DFT results

At the PBEsol level, the WMo(010) surface (Pmm2) (6.7 Å thick) shows an E_vac − EF of 4.88 eV.
At the PBE level, a (110) film of GaAs (about 10 Å thick, with N for the outermost As) shows an E_vac − EF of 4.78 eV.